Simulation summary

The Pt interstitial in tungstic oxide in No. 14 was studied in DD-RSH-CAM (remark: this charge state isn't settled), where its distance from the Pt atom to its nearest neighbour, O (charge +6) equals 1.92 Å, its distance from the Pt atom to its nearest neighbour, O (charge +5) equals 1.94 Å, its distance from the Pt atom to its nearest neighbour, O (charge +4) equals 1.94 Å and its distance from the Pt atom to its nearest neighbour, O (charge +2) equals 1.97 Å.
Within DD-RSH-CAM, Pt on Pb's site in tetragonal PbTiO3 in P4mm is found to have a distance from the Pt atom to its nearest neighbour, O (charge +4) of 1.89 Å, a displacement of the Pt atom from the lattice site (charge +4) of 1.18 Å, a distance from the Pt atom to its nearest neighbour, O (charge +1) of 1.90 Å, a displacement of the Pt atom from the lattice site (charge +1) of 1.28 Å, a distance from the Pt atom to its nearest neighbour, O (charge 0) of 1.99 Å and a displacement of the Pt atom from the lattice site (charge 0) of 1.44 Å.